When a (001) slab of B20 chromium monosilicide (6.8 Å film) is calculated with r2SCAN (remark: doubtful), the vacuum work function is 4.40 eV. In experiments on CrSi (P213), the work function is 3.47 eV (298 K).
We ran PBE on a (101̄1) slab of rhombohedral antimony (7.2 Å film) and found that its vacuum work function is 4.46 eV. In the lab, Sb (R-3m) shows a work function of 4.55 eV (polycrystal, preferred literature value).